First-principles data

Within PBEsol on r²SCAN geometries, a recoiling Al atom in AlF3 (α-AlF3 structure, bonded to 6 F, 176-atom cell at 0 K, kicked about 3° off [0001], 52° from pointing at a bonded neighbour, on a line that passes 1.4 Å from the F atom 1.1 Å ahead, one trajectory after a recoil of 9.09 eV) (remark: not checked against measurements) is found to have a trajectory's peak potential energy above that of the defect-free crystal of 7.08 eV.
Within DFT (r2SCAN), zinc telluride (ZnTe) [F-43m, #216] (under uniaxial tension along [100], all other stress components relaxed) (remark: past the first instability in r2SCAN) is found to have an ε_trans along [010] at ε_axial = +30% of -6.2 %, an ε_trans along [010] at ε_axial = +32.5% of -6.4 %, an ε_trans along [010] at ε_axial = +35% of -6.6 %, an ε_trans along [010] at ε_axial = +37.5% of -6.8 %, an ε_trans along [010] at ε_axial = +40% of -7.0 % and an ε_trans along [010] at ε_axial = +42.5% of -7.6 %.
Within DFT (r2SCAN), the defect pair of interstitial oxygen and off-center fluorine substituting for ruthenium in RuAl (ruthenium monoaluminide) [No. 221] (CsCl type structure, 108-site supercell, 2.60 Å apart, sharing no host neighbours, F beside 2 Al, O beside 2 Al) is found to have a minimum O-Al distance of 1.78 Å.
Within hybrid DFT (HSE06), Na on Ga's site in zinc-blende GaAs [F-43m] (charge -1, spin 1/2, about C3v symmetry, nucleus: As with 3 Ga at 2.44 Å and 1 Na at 2.68 Å, with the most spin) (remark: rough, as it's sensitive to the k-mesh) is found to have a CQ(⁷⁵As) of 81.0 MHz and an electric field gradient asymmetry parameter of 0.00.